1. TaW5 in P2/m, (100) surface, 10.9 Å film: optB88-vdW (remark: doubtful: it includes the strain energy of another functional's geometry) surface energy γ 3.91 J/m^2
2. hcp Ir (0001) surface in P63/mmc, #194, thickness t = 15.6 Å: CHGNet 0.3.0 (machine-learned potential) surface energy γ 1.70 J/m^2
3. yttrium indium nitride (YInN2) in P4/nmm, #129, (100) surface plane, thickness t = 8.6 Å: DFT-PBE surface energy γ 1.76 J/m^2
4. titanium platinum silicide (TiPtSi2) in Pmn21, #31, (100) surface plane, thickness t = 8.1 Å: DFT-PBEsol (remark: doubtful: it includes the strain energy of another functional's geometry) surface energy γ 1.34 J/m^2
5. AlGaN2 in Pca21, (100) surface, 5.5 Å film: PET-OMAD-S (machine-learned potential) surface energy γ 1.84 J/m^2
6. wolframite-type ScNbO4 in P2/c, (001) surface, 7.6 Å film: DFT-PBEsol surface energy γ 1.40 J/m^2
7. titanium nitride (TiN), (110) surface plane, thickness t = 10.5 Å: DFT-PBEsol surface energy γ 3.16 J/m^2
8. Au2SnTe3 in Imm2, (100) surface, 4.6 Å film: PET-OMAD-S (machine-learned potential) surface energy γ 0.18 J/m^2
9. TiGeSi in C2/c, (001) surface, 8.7 Å film: DFT-PBE surface energy γ 1.67 J/m^2
10. Nb2CO (11-20) surface in P-6m2, #187, thickness t = 4.5 Å: DFT (LDA) (remark: doubtful: it includes the strain energy of another functional's geometry) surface energy γ 3.04 J/m^2
11. Lu in P63/mmc, (0001) surface, 10.9 Å film: PET-OMat-S (machine-learned potential) surface energy γ 0.87 J/m^2
12. ordered PbS0.75Se0.25 (10-10) surface in R-3m, #166, thickness t = 6.1 Å: DFT (LDA) surface energy γ 0.57 J/m^2